Calculated properties

With r2SCAN+rVV10, we obtain for the CaMgC2O6 (10-14) (R-3)/AgI (111)B (F-43m) interface a W_sep of 0.292 J/m2, a smallest cross-interface atomic separation of 2.14 Å and a dipole-induced potential shift at the interface of -0.987 eV.
With r2SCAN+rVV10, we obtain for Pm-3m KMgF3(100) on P4/nmm BiOBr(001), fit 2 a W_sep of 0.229 J/m2, a smallest cross-interface atomic separation of 3.11 Å and a dipole-induced potential shift at the interface of -0.0870 eV.
Calculations on the Zr9S2 (101) (I41/amd)/Mg (0001) (P63/mmc) interface with r2SCAN+rVV10 yield a W_sep of 1.75 J/m2, a smallest cross-interface atomic separation of 2.55 Å and a contact potential difference of -0.364 eV.
Calculations on R-3m B(11-20) on Fd-3m Ge(110) with r2SCAN+rVV10 yield a W_sep of 2.62 J/m2, a smallest cross-interface atomic separation of 1.98 Å and a dipole-induced potential shift at the interface of -0.633 eV.
Calculations on the Ni (100) (Fm-3m)/YN (100) (Fm-3m) interface with r2SCAN+rVV10 (remark: this method failed a lab check: work of separation) yield a W_sep of 2.37 J/m2.
Calculations on Fm-3m NaI(100) on P212121 Ag2GeO3(001) with r2SCAN+rVV10 yield a W_sep of 0.866 J/m2, a smallest cross-interface atomic separation of 2.14 Å and a dipole-induced potential shift at the interface of -1.65 eV.
With r2SCAN+rVV10, we obtain for the Si (100) (Fd-3m)/CaPtF6 (11-20) (R-3) interface a W_sep of 4.03 J/m2, a smallest cross-interface atomic separation of 1.60 Å and a dipole-induced potential shift at the interface of -0.907 eV.
With r2SCAN+rVV10, we obtain for I4/mmm Ba3In2O6(001) on Fm-3m CsF(100) a W_sep of 0.824 J/m2, a smallest cross-interface atomic separation of 2.71 Å and a dipole-induced potential shift at the interface of 1.01 eV.
Calculations on the Ta2N (10-10) (P-31m)/Co (110) (Fm-3m) interface with r2SCAN+rVV10 yield a W_sep of 3.99 J/m2, a smallest cross-interface atomic separation of 1.93 Å and a contact potential difference of -0.325 eV.
Calculations on the Rh (001)/SrO-terminated SrTiO3 (001) interface with r2SCAN+rVV10 (remark: this method failed a lab check: a work of adhesion's change between two substrates) yield a W_sep of 1.22 J/m2, an effective work of adhesion min(W_sep, 2γ_metal) of 1.22 J/m2 and a Young–Dupré contact angle of 127 °.
Calculations on the PbTiO3 (100) (Pm-3m)/BaTiO3 (100) (P4mm) interface with r2SCAN+rVV10 yield a W_sep of 2.62 J/m2, a smallest cross-interface atomic separation of 1.99 Å and a dipole-induced potential shift at the interface of 3.10 eV.
Calculations on the Cr2AlC (0001) (P63/mmc)/LaSeF (0001) (P63/mmc) interface with r2SCAN+rVV10 (remark: this method failed a lab check: work of separation) yield a W_sep of 1.92 J/m2.
Calculations on P6422 TaSi2(10-10) on Pnnm RuSb2(010) with r2SCAN+rVV10 (remark: this method failed a lab check: work of separation) yield a W_sep of 2.03 J/m2.
Calculations on the LaGa2 (0001) (P6/mmm)/YGa2 (0001) (P6/mmm) interface with r2SCAN+rVV10 yield a W_sep of 3.59 J/m2, a smallest cross-interface atomic separation of 3.14 Å and a contact potential difference of 0.709 eV.
With r2SCAN+rVV10, we obtain for the NiAl (110)/Ta-terminated Ta2N (0001) interface a W_sep of 4.56 J/m2, an effective work of adhesion min(W_sep, 2γ_metal) of 4.00 J/m2, a Young–Dupré contact angle of 0 ° and an interfacial spacing d of 2.10 Å.
With r2SCAN+rVV10, we obtain for the RbDyS2 (11-20) (R-3m)/SrTiO3 (100) (Pm-3m) interface a W_sep of 0.976 J/m2, a smallest cross-interface atomic separation of 2.25 Å and a dipole-induced potential shift at the interface of -0.361 eV.
With r2SCAN+rVV10, we obtain for the Au (100) (Fm-3m)/LaSeF (10-10) (P63/mmc) interface (remark: this method failed a lab check: work of separation) a W_sep of 0.396 J/m2.
With r2SCAN+rVV10, we obtain for the RhF3 (10-14) (R-3c)/SrO2 (001) (I4/mmm) interface a W_sep of 1.54 J/m2, a smallest cross-interface atomic separation of 1.94 Å and a dipole-induced potential shift at the interface of 3.35 eV.
With r2SCAN+rVV10, we obtain for the Ba2TiSi2O8 (100) (P4bm)/AlInN2 (100) (Pmc21) [wurtzite (11-20)] interface a W_sep of 1.64 J/m2, a smallest cross-interface atomic separation of 1.72 Å and a dipole-induced potential shift at the interface of -1.96 eV.
With r2SCAN+rVV10, we obtain for the TaC (100) (Fm-3m)/SnO2 (100) (P42/mnm) interface (remark: this method failed a lab check: work of separation) a W_sep of 1.86 J/m2.
Calculations on the TiS3 (001) (P21/m)/SrZrN2 (10-14) (R-3m) interface with r2SCAN+rVV10 yield a W_sep of 0.646 J/m2, a smallest cross-interface atomic separation of 3.01 Å and a dipole-induced potential shift at the interface of 1.77 eV.
Calculations on the YSi (010) (Cmcm)/TiSi2 (010) (Fddd) interface, coincidence cell 3 with r2SCAN+rVV10 yield a W_sep of 2.11 J/m2, a smallest cross-interface atomic separation of 2.34 Å and a contact potential difference of -1.91 eV.
With r2SCAN+rVV10, we obtain for the TiGa3 (001) (I4/mmm)/YN (100) (Fm-3m) interface (remark: this method failed a lab check: work of separation) a W_sep of 1.45 J/m2.
Calculations on Pnma CaMnO3(010) on Fm-3m Mg2Si(111) with r2SCAN+rVV10 yield a W_sep of 3.18 J/m2, a smallest cross-interface atomic separation of 1.68 Å and a dipole-induced potential shift at the interface of 3.04 eV.
Calculations on the KCl (100) (Fm-3m)/CsH (100) (Fm-3m) interface, coincidence cell 2 with r2SCAN+rVV10 yield a W_sep of 0.162 J/m2, a smallest cross-interface atomic separation of 3.02 Å and a dipole-induced potential shift at the interface of 0.177 eV.
Calculations on the ZnO (10-10) (P63mc)/As2Te3 (100) (C2/m) interface with r2SCAN+rVV10 yield a W_sep of 0.402 J/m2, a smallest cross-interface atomic separation of 2.65 Å and a dipole-induced potential shift at the interface of 0.771 eV.
Calculations on the Au (100) (Fm-3m)/BaMoO4 (001) (I41/a) interface with r2SCAN+rVV10 (remark: this method failed a lab check: work of separation) yield a W_sep of 0.543 J/m2.
With r2SCAN+rVV10, we obtain for the Lu (0001) (P63/mmc)/NiTe2 (0001) (P-3m1) interface a W_sep of 2.40 J/m2, a smallest cross-interface atomic separation of 2.86 Å and a contact potential difference of -0.866 eV.
Calculations on the PtSi (011) (Pnma)/HfSi (001) (Pnma) interface with r2SCAN+rVV10 yield a W_sep of 2.33 J/m2, a smallest cross-interface atomic separation of 2.28 Å and a contact potential difference of 1.22 eV.
Calculations on the KErTe2 (10-14) (R-3m)/Si (110) (Fd-3m) interface, coincidence cell 3 with r2SCAN+rVV10 yield a W_sep of 0.709 J/m2, a smallest cross-interface atomic separation of 2.66 Å and a dipole-induced potential shift at the interface of -1.76 eV.
With r2SCAN+rVV10, we obtain for the Cu3NbSe4 (110) (P-43m)/InP (110) (F-43m) interface a W_sep of 0.808 J/m2, a smallest cross-interface atomic separation of 2.19 Å and a dipole-induced potential shift at the interface of -0.173 eV.
Calculations on the Si3Ge (112) (P-4m2) [diamond structure (110)]/KBr (100) (Fm-3m) interface with r2SCAN+rVV10 yield a W_sep of 0.195 J/m2, a smallest cross-interface atomic separation of 3.28 Å and a dipole-induced potential shift at the interface of 0.564 eV.